DFT results

Q: What does RPBE on r2SCAN geometries give for an iridium atom occupying a platinum lattice site in PtAl2 (platinum dialuminide) (space group Fm-3m) (remark: not checked against measurements)?
A: The Ir impurity formation energy, referenced to bulk Ir and bulk Pt is 0.54 eV.

Q: What does optB86b-vdW on r2SCAN geometries give for an aluminum interstitial defect in IrSi (iridium monosilicide) (space group Pnma) (remark: not checked against measurements)?
A: The solution energy of Al relative to bulk Al is 1.16 eV.

Q: What does r²SCAN give for Cu on Au's site in AuAl2 (space group Fm-3m) (rich limits set by the pure elements or spontaneous vacancies, ignoring other compounds) (remark: not checked against measurements)?
A: The dissolution energy of Cu from bulk Cu (Au-rich) is 0.91 eV and the dissolution energy of Cu from bulk Cu (Al-rich) is -0.55 eV.

Task: estimate the HSE06 on r2SCAN geometries result for an extra K atom in amorphous HfSiO4 (charge +1, Fermi level at mid-gap, mean over cells' lowest sites) (remark: not checked against measurements; a learned potential made the glass; the glass settled further in some cells).
Answer: solution energy with a gas-phase K atom as reference -3.85 eV